First-principles data

Q: What does r2SCAN+rVV10 with HSE06 band edges give for monolayer HfSe₃ stacked on monolayer MoS₂ (remark: this method failed a lab check: barrier for holes)?
A: The hole barrier from the bottom layer into the top layer is -0.520 eV.

Q: What does r²SCAN give for tetragonal HfMoN [P4/nmm]?
A: The calculated density is 12.15 g/cc, the energy above the lowest-energy combination of other phases is 35 meV/atom, the atomization energy per atom is 6.87 eV per atom and the electronic DOS g(EF) is 0.35 per eV per atom.

Q: What does r2SCAN+rVV10 give for CuTe(001) [Pmmn] on a Te₂O₅(100) [P2₁] substrate?
A: The shortest interatomic distance across the interface is 1.92 angstrom and the dipole-induced potential shift at the interface is -3.37 eV.

Q: What does r2SCAN+rVV10 give for ZnSiO₃(100) [C2/c] on a Si(111) [Fd3̄m] substrate?
A: The shortest interatomic distance across the interface is 1.69 angstrom.

Q: What does r2SCAN with HSE06 band edges give for the PdSi/Si(110) contact?
A: The Schottky barrier Φn is 0.639 eV and the Schottky barrier Φp is 0.480 eV.

Q: What does r2SCAN+rVV10 give for a Cu(001)/TiO₂(100) (rutile structure) stack (remark: this method failed a lab check: a work of adhesion's change between two substrates)?
A: The work of interfacial separation per unit area is 0.920 J m-2, the work of adhesion (limited to the metal's work of cohesion) is 0.918 J m-2 and the contact angle is 123 degrees.

Task: estimate the HSE06 + spin-orbit coupling result for the InAs/In₀.₇₅Al₀.₂₅As₀.₅P₀.₅ heterojunction on In₀.₇₅Al₀.₂₅As(001).
Answer: electron barrier from the first layer into the second layer 0.561 eV, hole barrier from the first layer into the second layer 0.334 eV, calculated energy gap of the first layer 0.316 eV and calculated energy gap of the second layer 1.21 eV

Q: What does r2SCAN+rVV10 give for CuS₂(100) [Pa3̄] on a PbZrO₃(001) [Pbam] substrate?
A: The shortest interatomic distance across the interface is 2.82 angstrom and the dipole-induced potential shift at the interface is -0.0370 eV.

Task: estimate the r2SCAN+rVV10 with HSE06 band edges result for ZnSe₂(110) [Pa3̄] on a CdSe(110) [F4̄3m] substrate, fit 3.
Answer: hole barrier from the film into the substrate 0.572 eV and electron barrier from the substrate into the film 0.835 eV

Task: estimate the r2SCAN+rVV10 result for BeSe(110) [F4̄3m] on a Mg₂Si(110) [Fm3̄m] substrate.
Answer: interface separation energy 0.454 J m-2, shortest interatomic distance across the interface 2.41 angstrom and dipole-induced potential shift at the interface 0.749 eV

Q: What does HSE06 + spin-orbit coupling give for the ZnSe/CdMgS (Cd content 18.75%) heterojunction on GaAs(001)?
A: The electron barrier from the first layer into the second layer is 0.200 eV, the hole barrier from the first layer into the second layer is 1.37 eV, the calculated energy gap of the first layer is 2.32 eV and the calculated energy gap of the second layer is 3.89 eV.

Task: estimate the r2SCAN+rVV10 result for MoP(101̄0) [P6̄m2] on a HfZrO₄(001) [P1̄] [baddeleyite (001)] substrate.
Answer: shortest interatomic distance across the interface 1.63 angstrom and dipole-induced potential shift at the interface 0.519 eV

Q: What does r2SCAN+rVV10 give for MoO₂(100) [P4₂/mnm] on a HfO₂(110) [Fm3̄m] substrate?
A: The shortest interatomic distance across the interface is 1.83 angstrom and the dipole-induced potential shift at the interface is 2.54 eV.

Task: estimate the r2SCAN+rVV10 with HSE06 band edges result for P63/mmc Ta2AlC(0001) on R-3m CaCN2(11-20), fit 3 (remark: this method failed a lab check: a barrier's change between two metals on one substrate).
Answer: Schottky barrier Φn 2.03 eV and Schottky barrier Φp 2.82 eV

Q: What does r2SCAN+rVV10 give for RuAl₂(111) [Fddd] on a Sr₄P₂O(001) [I4/mmm] substrate, fit 3?
A: The interface separation energy is 1.45 J m-2, the shortest interatomic distance across the interface is 2.41 angstrom and the dipole-induced potential shift at the interface is 1.93 eV.

Task: estimate the r2SCAN+rVV10 result for the Au(111)–GeS monolayer interface.
Answer: unrelaxed separation energy per unit area 0.829 J m-2, interlayer distance 2.63 angstrom, contact work function 5.31 eV and vacuum-level shift ΔE_vac upon sheet adsorption -0.704 eV